## the reaction CCHCH2O* + O* → CCHCHO* + OH* on Pt(111)
rev-vdW-DF2 results
remark: this method missed its lab check
energy barrier measured from the isolated adsorbed reactants: 1.15 eV

## amorphous Ga-Zn oxide (Ga:Zn = 5:1), H atom (of a hydroxyl; nearest O at 0.974 and 2.02 Å; its O has Ga at 1.96 Å (which has 5 O), Ga at 1.97 Å (5 O)) at interstitial H (charge -1; as a hydroxyl; nearest metals Ga at 2.4 Å, Ga at 2.5 Å, Ga at 2.5 Å, Ga at 2.7 Å and Ga at 2.9 Å)
HSE06 on r2SCAN geometries results
remark: such values missed their lab check, which had only other elements; a learned potential made the glass; metals trap two of the electrons; includes a lasting rearrangement of the glass
²H quadrupole coupling constant C_Q: 0.264 MHz
electric-field-gradient (EFG) asymmetry η: 0.05